First-principles data

With PET-OMAD-S (machine-learned potential), we obtain for the point defect Zn_Al (site 3 of 3) in Al4AgAu3Sr2 (#21) (1 out of 12) a substitutional energy of 0.35 eV.
With SOGGA, we obtain for the (100) surface of Pd8Cu2In (C2/m) (6.6 Å film) a density of states N(E) averaged over approximately EF ± 0.2 eV of 1.000 states/eV per atom.
Calculations on the point defect Ag_Zn in β-NaFeO2-type zinc germanium nitride (1 out of 8) with HSE (remark: doubtful: it includes the strain energy of another functional's geometry) yield a substitutional energy of 4.10 eV.
With HSE, we obtain for the (100) face of Ga3In2P4As (#44) (6.0-Å-thick slab) a CBM depth below vacuum of 4.64 eV.